H migration at Mo(110) (toward the bulk), most weakly bound H adatom at a coverage of 10.7 atoms/nm² (6 per cell), the rest remaining adsorbed, from its most stable surface site to its most stable subsurface site within 2.15 Å of the surface
functional: rev-vdW-DF2
remark: not checked against measurements; rough, as the saddle is mainly a motion of other atoms; the saddle leads to a state with another adatom moved
ZPE-corrected barrier minus uncorrected barrier: 0 eV

outward diffusion of O at the Al-terminated Al3Ti(110) surface, the most weakly bound atom of an adsorbed layer of 10.0 O atoms/nm² (7 per cell), with the others left on the surface, from its most stable site up to 2.15 Å deep to that on the surface
functional: rev-vdW-DF2
remark: not checked against measurements; the layer reconstructs the surface, and other reconstructions may be lower; metastable, as a structure with another adatom moved lies lower; the highest saddle may be that of a move along the surface; rough, as the saddle is mainly a motion of other atoms
ZPE-corrected barrier minus uncorrected barrier: -0.01 eV
frequency factor at 300 °C: 5e+12 s⁻¹